1. C1 P2 Sr1 (space group #166): DFT-PBEsol lowest zone-centre optic mode frequency (negative when imaginary) 98.28 cm⁻¹
2. H4 Na2 Pt1 (space group #139), (001) in-plane biaxial strain of +2%: DFT-PBEsol polycrystalline shear modulus in the Voigt-Reuss-Hill approximation 12.58 GPa, modulus of elasticity (Hill average) 31.72 GPa, elastic constant C11 46.97 GPa, elastic constant C12 8.19 GPa, elastic constant C13 10.96 GPa